According to HISS, lanthanum-site iron in hexagonal La₂O₃ (total spin moment of 7 μB in the +2 charge state and 6 μB in the +1 charge state) (remark: such values missed their lab check) has a ΔE_rel at q = +2, initial geometry q = +1 of 1.13 eV, a Huang–Rhys factor S for relaxation in charge state +2 from the geometry of charge state +1 of 54, an effective phonon energy ħΩ in charge state +2, along the +2/+1 configuration coordinate of 17 meV, a ΔE_rel at q = +1, initial geometry q = +2 of 1.37 eV, a Huang–Rhys factor S for relaxation in charge state +1 from the geometry of charge state +2 of 56 and an effective phonon energy ħΩ in charge state +1, along the +2/+1 configuration coordinate of 21 meV. At the HSE06 on r²SCAN geometries level, an O atom (bonded to 1 Ga and 2 Zn; 1.78 Å from the defect) at interstitial H (charge -1; as a hydroxyl; nearest metals Zn at 2.5 Å, Zn at 2.5 Å, Zn at 2.8 Å, Zn at 2.9 Å and Ga at 3.0 Å) in a-Ga-Zn-O (cation ratio Ga:Zn = 1:5) (remark: such values missed their lab check; a learned potential made the glass; metals trap two of the electrons, and in HSE06 such forms are almost never as stable as charge +1; includes a lasting rearrangement of the glass) shows a C_Q(¹⁷O) of 3.24 MHz.